Computed values

[r2SCAN+rVV10 and PBEsol+U] Zn4MnTe5 in I-4 (remark: signs depend on the cell's orientation): piezoelectric polarisation per unit strain, e14 = -0.03 C/m2, piezoelectric polarisation per unit strain, e15 = -0.03 C/m2, piezoelectric polarisation per unit strain, e31 = -0.02 C/m2, piezoelectric polarisation per unit strain, e36 = -0.03 C/m2
[r2SCAN and HSE06] AlCdGd3S7 in P63, no. 173 (remark: signs depend on the cell's orientation): piezoelectric polarisation per unit strain, e14 = 0.07 C/m2, piezoelectric polarisation per unit strain, e15 = 0.05 C/m2, piezoelectric polarisation per unit strain, e31 = -0.21 C/m2, piezoelectric polarisation per unit strain, e33 = -1.04 C/m2
[DFT (r2SCAN)] Cu2HgSiSe2S2 in C2 (remark: signs depend on the cell's orientation): piezoelectric polarisation per unit strain, e34 = -0.19 C/m2, piezoelectric polarisation per unit strain, e36 = -0.42 C/m2
[DFT (r2SCAN)] GaZnON in Pmc21, no. 26 (remark: signs depend on the cell's orientation): piezoelectric polarisation per unit strain, e15 = 0.35 C/m2, piezoelectric polarisation per unit strain, e24 = 0.28 C/m2, piezoelectric polarisation per unit strain, e31 = 0.64 C/m2, piezoelectric polarisation per unit strain, e32 = 0.60 C/m2, piezoelectric polarisation per unit strain, e33 = -0.64 C/m2
[r2SCAN+U and HSE06] cobalt nickel pyrophosphate in C2, no. 5 (remark: signs depend on the cell's orientation): piezoelectric polarisation per unit strain, e14 = 0.05 C/m2, piezoelectric polarisation per unit strain, e16 = 0.44 C/m2, piezoelectric polarisation per unit strain, e21 = -0.09 C/m2, piezoelectric polarisation per unit strain, e22 = 0.01 C/m2, piezoelectric polarisation per unit strain, e23 = -0.09 C/m2, piezoelectric polarisation per unit strain, e25 = -0.05 C/m2
[DFT (r2SCAN)] P2Te2O9 in Cc, no. 9 (remark: signs depend on the cell's orientation): piezoelectric polarisation per unit strain, e31 = -0.17 C/m2, piezoelectric polarisation per unit strain, e32 = -0.32 C/m2, piezoelectric polarisation per unit strain, e33 = 0.35 C/m2, piezoelectric polarisation per unit strain, e35 = -0.18 C/m2
[DFT (r2SCAN)] ZnO in P3m1 (remark: signs depend on the cell's orientation): piezoelectric polarisation per unit strain, e15 = 0.50 C/m2, piezoelectric polarisation per unit strain, e22 = 0.43 C/m2, piezoelectric polarisation per unit strain, e31 = 0.55 C/m2, piezoelectric polarisation per unit strain, e33 = -1.10 C/m2
[r2SCAN+rVV10 and r2SCAN] AsP5 in Cm, no. 8 (remark: signs depend on the cell's orientation): piezoelectric polarisation per unit strain, e31 = -0.04 C/m2, piezoelectric polarisation per unit strain, e32 = 0.11 C/m2, piezoelectric polarisation per unit strain, e33 = 0.08 C/m2, piezoelectric polarisation per unit strain, e35 = 0.00 C/m2
[r2SCAN+U and HSE06] FeCuBaF7 in Cc, no. 9 (remark: signs depend on the cell's orientation): piezoelectric polarisation per unit strain, e31 = 0.06 C/m2, piezoelectric polarisation per unit strain, e32 = 0.03 C/m2, piezoelectric polarisation per unit strain, e33 = -0.31 C/m2, piezoelectric polarisation per unit strain, e35 = 0.02 C/m2
[r2SCAN+U and HSE06] VMgSiO5 in P1, no. 1 (remark: signs depend on the cell's orientation): piezoelectric polarisation per unit strain, e21 = 0.05 C/m2, piezoelectric polarisation per unit strain, e22 = 0.27 C/m2, piezoelectric polarisation per unit strain, e23 = -0.28 C/m2, piezoelectric polarisation per unit strain, e24 = 0.11 C/m2, piezoelectric polarisation per unit strain, e25 = 0.17 C/m2, piezoelectric polarisation per unit strain, e26 = 0.42 C/m2
[DFT (r2SCAN)] ZrCaGe2O7 in C2, no. 5 (remark: signs depend on the cell's orientation): piezoelectric polarisation per unit strain, e34 = -1.97 C/m2, piezoelectric polarisation per unit strain, e36 = 0.25 C/m2
[r2SCAN+rVV10 and r2SCAN] Al2GeTe in I-42d (remark: signs depend on the cell's orientation): piezoelectric polarisation per unit strain, e14 = 0.18 C/m2, piezoelectric polarisation per unit strain, e36 = 0.19 C/m2
[DFT (r2SCAN)] SrAlGeH in P3m1 (remark: signs depend on the cell's orientation): piezoelectric polarisation per unit strain, e15 = 0.04 C/m2, piezoelectric polarisation per unit strain, e22 = 0.26 C/m2, piezoelectric polarisation per unit strain, e31 = -0.16 C/m2, piezoelectric polarisation per unit strain, e33 = -0.60 C/m2
[r2SCAN and HSE06] Lu13Gd3O24 in C2, no. 5 (remark: signs depend on the cell's orientation): piezoelectric polarisation per unit strain, e14 = -0.01 C/m2, piezoelectric polarisation per unit strain, e16 = -0.06 C/m2, piezoelectric polarisation per unit strain, e21 = -0.06 C/m2, piezoelectric polarisation per unit strain, e22 = -0.04 C/m2, piezoelectric polarisation per unit strain, e23 = 0.00 C/m2, piezoelectric polarisation per unit strain, e25 = 0.00 C/m2
[DFT (r2SCAN)] Ga4Ca3O9 in Cmm2, no. 35 (remark: signs depend on the cell's orientation): piezoelectric polarisation per unit strain, e15 = -0.10 C/m2, piezoelectric polarisation per unit strain, e24 = -0.33 C/m2, piezoelectric polarisation per unit strain, e31 = -0.27 C/m2, piezoelectric polarisation per unit strain, e32 = -0.18 C/m2, piezoelectric polarisation per unit strain, e33 = -0.01 C/m2
[r2SCAN+rVV10 and r2SCAN] GaPSe2S2 in P1, no. 1 (remark: signs depend on the cell's orientation): piezoelectric polarisation per unit strain, e31 = -0.08 C/m2, piezoelectric polarisation per unit strain, e32 = 0.10 C/m2, piezoelectric polarisation per unit strain, e33 = 0.00 C/m2, piezoelectric polarisation per unit strain, e34 = 0.01 C/m2, piezoelectric polarisation per unit strain, e35 = -0.06 C/m2, piezoelectric polarisation per unit strain, e36 = 0.11 C/m2